Ta5Rh4Pt intermetallic (space group P4/mmm), (110) slab, 6.0 Å slab by DFT (LDA) => average DOS within approximately ±0.2 eV of the Fermi level 0.957 states/eV per atom
MgRh2Bi4 intermetallic (space group R-3m), (10-11) slab, 7.7 Å slab by HISS => average DOS within approximately ±0.2 eV of the Fermi level 0.437 states/eV per atom
PdNi2Zn3 intermetallic (space group P4/mmm), (110) slab, 7.8 Å slab by rev-vdW-DF2 (remark: doubtful) => average DOS within approximately ±0.2 eV of the Fermi level 0.629 states/eV per atom
MgScNi intermetallic (space group Cmcm) by mBEEF => average DOS within approximately ±0.2 eV of the Fermi level 0.613 states/eV per atom